First-principles data

According to GGA-PBEsol, CdZn5S4Se2 (P3m1) (strained +6.75% in shear between [0001] and [11-20]) (remark: doubtful) has a static permittivity of 9.7.

According to r²SCAN, Ca2CuO2Br (R-3m) (remark: without LO-TO splitting) has a top optical phonon of 649 cm⁻¹.